Calculated properties

Formula, Symmetry, Case, Functional, Remark, Result
ordered Mg0.75Hg0.25Te, No. 215, -, r²SCAN and r²SCAN+rVV10, signs depend on the cell's orientation, electronic contribution to the Pockels coefficient r41 -3.66 pm/V
cryolite-type CrNa3F6, -, -, HSE06 hybrid DFT, -, electronic dielectric constant 1.99; index of refraction 1.41; optical anisotropy Δn 0.004; sub-bandgap reflectance 0.029; electronic dipole polarizability 7.19 Å³ per formula unit
Sc2PtAuGe2, P3m1, -, PBEsol+SOC, -, phonon energy ħω below which 50% of the resistivity ρ(77 K) arises 9.5 meV
LiNO3, No. 167, hole-type charge carriers, r²SCAN+SOC, -, peak τ-scaled power factor σS²/τ at room temperature 43 ×10¹⁰ W/(m K² s); peak τ-scaled power factor σS²/τ at 600 K 54 ×10¹⁰ W/(m K² s); peak τ-scaled power factor σS²/τ at 900 K 56 ×10¹⁰ W/(m K² s)